DFT results

Cu1 Sc1 Se2 (space group C2/m, monoclinic)
functional: HSE06
calculated band gap Eg: 1.54 eV

tin diselenide (SnSe2) (space group R-3m, rhombohedral)
functional: HSE06
calculated band gap Eg: 0.96 eV
experimental value: SnSe2 (trigonal, P-3m1): band gap 0.97 eV (indirect)

Nb2Se (space group P4/nmm)
functional: HSE06
calculated band gap Eg: 0.00 eV

AuBi2As (space group R-3m)
functional: HSE06
calculated band gap Eg: 0.00 eV

B3 F1 O7 Sn3 (space group Pna21, orthorhombic)
functional: HSE06
calculated band gap Eg: 4.05 eV

Ge1 La2 Pd6 (space group C2/m, monoclinic)
functional: r2SCAN
calculated band gap Eg: 0.00 eV

I1 P7 Sr2 (space group P213, cubic)
functional: r²SCAN+rVV10
calculated band gap Eg: 2.33 eV

tantalum oxytrifluoride (TaOF3) (space group P42/mnm, tetragonal)
functional: HSE06
calculated band gap Eg: 5.67 eV